clean Cu(111) compared with amorphous SiO2 with an OH density of 4.1 nm⁻², initial uptake of (cyclopentadienyl)tris(dimethylamido)hafnium after the inhibitor hexafluoroacetylacetone (enol) (100 Pa; a full layer wherever it stays), precursor partial pressure 10 Pa by transition-state theory on rev-vdW-DF2//r²SCAN+rVV10 (no better than guessing on published processes) (remark: this method missed its lab check on sticking probabilities; first steps on ideal surfaces, not a film's selectivity; one patch of a glass that a learned potential made; the slab has a lower form; this approach missed its lab check on selectivity; uptake on Cu(111) is rough) => base-10 logarithm of the uptake rate on Cu(111) relative to SiO2 at 150 °C -1.6, base-10 logarithm of the uptake rate on Cu(111) relative to SiO2 at 250 °C -2.5, base-10 logarithm of the uptake rate on Cu(111) relative to SiO2 at 350 °C -3.1